First-principles data

compound  theory  shortest Ta–N bond length between adsorbate and surface [Å]  minimum Ta-Ta bond length between adsorbate and surface [Å]  shortest N–Ta bond length between adsorbate and surface [Å]  Ta-C bond length of the adsorbed species [Å]  Ta-H bond length of the adsorbed species [Å]  C-H bond length of the adsorbed species [Å]
Ta(N(CH3)2)2(NH3) adsorbed on N-terminated ε-TaN(10-11)  rev-vdW-DF2  2.19  2.71  2.21  2.63  2.15  1.14